Calculated properties

compound & symmetry & functional & lowest Γ-point optical phonon frequency (PBEsol, negative if imaginary) [cm-1] & highest Γ-point phonon frequency without LO-TO splitting (PBEsol) [cm-1] & PBEsol-calculated frequency of the lowest-lying cell-doubling phonon (negative for an unstable mode) [cm-1] & most negative imaginary-mode wavenumber calculated with the PBEsol functional (0 if none) [cm-1] & maximum phonon frequency (PBEsol) [cm-1] & average phonon frequency (PBEsol) [cm-1] \\
\hline
rhombohedral NaLi2AlH6 & R-3, No. 148 & PBEsol, harmonic & 144 & 1589 & 77 & 0 & 1589 & 677 \\